{"compound": "Ti3Ru", "space_group": "P4/mmm", "system": "(110) surface, 6.4 Å film", "method": "r2SCAN+SOC", "work function [eV]": 4.27}
{"compound": "InTi4C2P(11-20) surface", "space_group": "P-6m2", "system": "slab thickness = 4.7 Å", "method": "DFT (LDA)", "work function [eV]": 4.15}
{"compound": "In2Ag3Au4(001) surface", "space_group": "C2/m", "system": "slab thickness = 8.4 Å", "method": "hybrid DFT (HSE06)", "work function [eV]": 4.30}
{"compound": "In2Ca(11-20) surface", "space_group": "P63/mmc", "system": "slab thickness = 9.7 Å", "method": "DFT (r2SCAN)", "work function [eV]": 3.97}
{"compound": "RhTa5(010) surface", "space_group": "Cmmm", "system": "slab thickness = 13.6 Å", "method": "MS-PBEl", "work function [eV]": 4.63}
{"compound": "Ti4O5(001) surface", "space_group": "I4/m", "system": "slab thickness = 6.2 Å", "method": "DFT (r2SCAN)", "work function [eV]": 1.90}
{"compound": "Pd3W(100) surface", "space_group": "Pmmn", "system": "slab thickness = 4.5 Å", "method": "r2SCAN+SOC", "work function [eV]": 5.09}
{"compound": "In4Sc4Y5(101) surface", "space_group": "I4/m", "system": "slab thickness = 4.4 Å", "method": "DFT (r2SCAN)", "work function [eV]": 2.61}
{"compound": "Pd4Au2Cu5", "space_group": "C2/m", "system": "(100) surface, 12.8 Å film", "method": "hybrid DFT (HSE06)", "work function [eV]": 4.68}
{"compound": "In5Ti2Zr(100) surface", "space_group": "I4/mmm", "system": "slab thickness = 10.6 Å", "method": "HSEsol", "work function [eV]": 4.22}
{"compound": "NiScMg", "system": "(001)-oriented film, ≈8-Å-thick layer with the outermost Mg substituted by In, indices in the ordered crystal's lattice basis", "method": "DFT (PBEsol)", "work function [eV]": 3.81}
{"compound": "InGeTe3", "system": "P substituting for Te in a sheet, 16.7% P", "method": "hybrid DFT (HSE06)", "remark": "doubtful", "work function [eV]": 5.54}